DFT results

AgZn2InS4 (I-42m), Sb substituting for Zn, 1 in 10; DD-r²SCANH (remark: doubtful); computed widest gap near the Fermi level: 1.288 eV; vs measured: undoped Ag0.5In0.5ZnS2 (alloy): optical gap = 1.95 eV (solid solution of ZnS and AgInS2)
orthorhombic AgGaSeTe (I212121, no. 24), As_Te defect, 1 in 8; HSE06 hybrid DFT; computed widest gap near the Fermi level: 1.119 eV; computed gap between filled and empty levels: 0.000 eV
monoclinic Ag2ZnSiO4 (Pc, no. 7), Ru_Ag defect (site 2 of 2), 25% Ru; HSE06 hybrid DFT; computed widest gap near the Fermi level: 1.715 eV; computed gap between filled and empty levels: 1.715 eV; net spin moment of the cell: 3 μB; largest spin moment on one atom: 2.068 μB
monoclinic Ga3Al3N5P (Cm, no. 8), C_N defect (site 1 of 5), 1 in 15; HSE06 hybrid DFT; computed widest gap near the Fermi level: 0.782 eV; computed gap between filled and empty levels: 0.000 eV
monoclinic ordered In0.2Ga0.2Al0.6As (Cm, no. 8); RS-DDH; computed widest gap near the Fermi level: 1.782 eV; computed gap between filled and empty levels: 1.782 eV
monoclinic NaZr2VF11 (C2/m, no. 12); HSE06 hybrid DFT; computed widest gap near the Fermi level: 3.250 eV; computed gap between filled and empty levels: 3.250 eV; largest spin moment on one atom: 2.455 μB
monoclinic B6P3AsSb2 (Cm, no. 8); PBE0-1/3; computed widest gap near the Fermi level: 2.359 eV; computed gap between filled and empty levels: 2.359 eV
monoclinic Ag5InF8 (C2/m, no. 12), neutral Ag_i defect, 28-atom cell; HSE06 hybrid DFT (remark: doubtful: the cells may differ in a second way, such as a distortion that only some of them made, so their differences needn't come from the stated change); computed widest gap near the Fermi level: 1.180 eV
orthorhombic ordered Mg0.5Hg0.5Se0.5Te0.5 (Pmm2, no. 25), Br_Te defect, 1 in 8; r2SCAN meta-GGA; computed widest gap near the Fermi level: 0.674 eV; computed gap between filled and empty levels: 0.000 eV
rhombohedral Sb2Se2Te (R-3m, no. 166), S_Te defect, 1 in 7; CAM-B3LYP; computed widest gap near the Fermi level: 2.651 eV; computed gap between filled and empty levels: 2.651 eV
zinc-blende ZnS (F-43m, no. 216); HSE06 hybrid DFT; computed widest gap near the Fermi level: 3.278 eV; computed gap between filled and empty levels: 3.278 eV; vs measured: band gap = 3.7 eV (zinc blende)
rhombohedral ordered Sc0.4In0.6N (R3m, no. 160), neutral V_In defect (site 1 of 3), 30-atom cell; DD-r²SCANH; computed widest gap near the Fermi level: 1.281 eV; computed gap between filled and empty levels: 1.281 eV; net spin moment of the cell: 3 μB; largest spin moment on one atom: 0.822 μB
monoclinic Ba2Ag5BiS6 (C2/m, no. 12); HSE06 hybrid DFT; computed widest gap near the Fermi level: 2.070 eV; computed gap between filled and empty levels: 2.070 eV
trigonal Mg3Nb6O11 (P-3m1, no. 164), Ge_Mg defect (6-fold site), 1 in 6; HSE06 hybrid DFT; computed widest gap near the Fermi level: 1.319 eV; computed gap between filled and empty levels: 1.319 eV
triclinic CsInBr3 (P-1, no. 2), S_Br defect (site 1 of 3), 1 in 18; HSE06 hybrid DFT (remark: doubtful); computed widest gap near the Fermi level: 1.344 eV
Na2TlFeO4 (P2/m); r²SCAN0; computed widest gap near the Fermi level: 3.835 eV; computed gap between filled and empty levels: 3.835 eV; largest spin moment on one atom: 4.260 μB
rhombohedral Rb2AgCrCl6 (R-3, no. 148); r²SCANh; computed widest gap near the Fermi level: 2.522 eV; computed gap between filled and empty levels: 2.522 eV; largest spin moment on one atom: 2.876 μB
Ag4TeO4S (P213); DFT-LDA; computed widest gap near the Fermi level: 0.881 eV; computed gap between filled and empty levels: 0.881 eV
monoclinic HfTi2SiO8 (P2, no. 3); r2SCAN meta-GGA; computed widest gap near the Fermi level: 2.948 eV; computed gap between filled and empty levels: 2.948 eV
Cd6S5Se (P1), P substituting for S (site 5 of 5), 1 in 10; r2SCAN meta-GGA (remark: doubtful: the moment doesn't fit the electron count, so bands are partly filled on this k-mesh); computed widest gap near the Fermi level: 1.181 eV; computed gap between filled and empty levels: 0.000 eV
monoclinic K2CdSnS4 (C2, no. 5), I_S defect (site 2 of 2), 6.25% I; r²SCAN0 (remark: doubtful); computed widest gap near the Fermi level: 2.039 eV; vs measured: undoped K2CdSnS4 (monoclinic): band gap = 2.2 eV
chalcopyrite MgGeP2, Be_Mg defect, 1 in 10; PBEsol+D3(BJ); computed widest gap near the Fermi level: 1.397 eV; computed gap between filled and empty levels: 1.397 eV; vs measured: undoped MgGeP2 (sphalerite, F-43m): band gap = 2.0 eV
triclinic Pb6SSeTe4 (P1, no. 1), In_Pb defect (next to 2 S and 4 Te), 1 in 18; HSE06 hybrid DFT; computed widest gap near the Fermi level: 0.465 eV; computed gap between filled and empty levels: 0.000 eV
orthorhombic Sr3Sn2O7 (Cmcm, no. 63); SG4; computed widest gap near the Fermi level: 2.399 eV; computed gap between filled and empty levels: 2.399 eV